DFT results

With r2SCAN ΔSCF on r2SCAN+rVV10 geometries, we obtain for a C atom (in C12H21O5Ti; bonded to 3 H and C; C-C 1.51 Å; one of 4 alike) of the adsorbed product of the step O-Ti(C5Me5)(OMe)2* + O3 → O-Ti(OMe)2(C5Me5O3)* (earlier: Ti(C5Me5)(OMe)3 binds at O-H and loses OMe as MeOH) on α-cristobalite SiO2(101) with 4.9 single silanols per nm² (coverage 0.61 per nm²) (remark: not checked against measurements; the product may have lower forms) a core-level C 1s binding-energy shift (relative to C bonded to 3 H and C in gaseous Ti(C5Me5)(OMe)3) of -0.09 eV, an initial-state part of the C 1s shift (relative to C bonded to 3 H and C in gaseous Ti(C5Me5)(OMe)3) of 0.60 eV and a final-state (screening) part of the C 1s shift (relative to C bonded to 3 H and C in gaseous Ti(C5Me5)(OMe)3) of -0.69 eV. Calculations on interstitial Ir in 4H-SiC in P63mc (4H polytype, charge +1, atom: C with 2 Si at 1.77 to 1.85 Å and 1 Ir at 1.83 Å, 1.8 Å from the defect) with PBEsol ΔSCF on r2SCAN geometries (remark: such values missed their lab check) yield a core-level C 1s binding-energy shift (relative to the same site in the perfect crystal) of 0.61 eV and a core-level C 1s binding-energy shift (relative to the mean over C's sites in the perfect crystal) of 0.58 eV. With PBEsol ΔSCF on r2SCAN+rVV10 geometries, we obtain for a C atom (bonded to 3 H and Pt; C-Pt 2.14 Å) of intact adsorbed Pt(MeCp)Me3 on Ru(0001) with one hcp-bound O atom per four top-layer Ru atoms (2×2 periodicity) (adsorption density 0.99 nm⁻²) (remark: not checked against measurements; partly dissociated, with a bond stretched by over 18%) a core-level C 1s binding-energy shift (relative to C bonded to 3 H and Pt in gaseous Pt(MeCp)Me3, after adding the adsorbate-free surface's work function) of -0.64 eV. Calculations on a C atom (bonded to 3 H and Si; one of 3 alike) of intact adsorbed SiHMe3 on bare Si$_{0.5}$Ge$_{0.5}$(100) slab with surface dimers buckled in a p(2 × 2) pattern (adsorption density 0.82 nm⁻²) with HSE06 ΔSCF on r2SCAN+rVV10 geometries (remark: not checked against measurements; one random arrangement of the alloy) yield a core-level C 1s binding-energy shift (relative to C bonded to 3 H and Si in gaseous SiHMe3) of -0.48 eV. Calculations on a C atom (in C2H5Zn; bonded to 3 H and C) of the adsorbed product of the step ZnEt2 → ZnEt* + Et* on bare Pt(111) surface (adsorption density 0.94 nm⁻²) with PBEsol ΔSCF on r2SCAN+rVV10 geometries (remark: not checked against measurements; the program warned about the relaxation's electronic state; the product may have lower forms) yield a core-level C 1s binding-energy shift (relative to C bonded to 3 H and C in gaseous ZnEt2, after adding the adsorbate-free surface's work function) of -0.90 eV. With RPBE ΔSCF on r2SCAN+rVV10 geometries, we obtain for a C atom (bonded to 2 H, N and C; one of 2 alike) of intact adsorbed trimethyl(pyrrolidino)silane on bare Cu(111) (coverage 0.67 per nm²) (remark: not checked against measurements) a core-level C 1s binding-energy shift (relative to C bonded to 2 H, N and C in gaseous SiMe3(NC4H8), after adding the adsorbate-free surface's work function) of -0.92 eV. Calculations on a C atom (bonded to H and 2 C; one of 4 alike) of intact adsorbed benzotriazole on Ir(111) surface with a 1/4 ML (2×2) oxygen overlayer in fcc hollow sites (adsorption density 0.98 nm⁻²) with r2SCAN ΔSCF on r2SCAN+rVV10 geometries (remark: not checked against measurements; a charge-transfer final state, so the main line may lie higher) yield a core-level C 1s binding-energy shift (relative to C bonded to H and 2 C in gaseous benzotriazole, a mean over 4 such atoms, after adding the adsorbate-free surface's work function) of -0.51 eV and a final-state (screening) part of the C 1s shift (relative to C bonded to H and 2 C in gaseous benzotriazole, a mean over 4 such atoms, after adding the adsorbate-free surface's work function) of -1.89 eV. Calculations on a C atom (in C11H18OTi; bonded to 3 H and C; one of 5 alike) of the adsorbed product of the step O-H* + O-Ti(C5Me5)(OMe)2* → (O)2Ti(C5Me5)(OMe)* + MeOH (earlier: Ti(C5Me5)(OMe)3 binds at O-H and loses OMe as MeOH) on surface-hydroxylated anatase TiO$_2$(001) (4.7 OH_t/nm²) (adsorption density 0.78 nm⁻²) with PBEsol ΔSCF on r2SCAN+rVV10 geometries (remark: not checked against measurements; the real surface's full reconstruction is left out; the product may have lower forms) yield a core-level C 1s binding-energy shift (relative to C bonded to 3 H and C in gaseous Ti(C5Me5)(OMe)3) of -0.06 eV.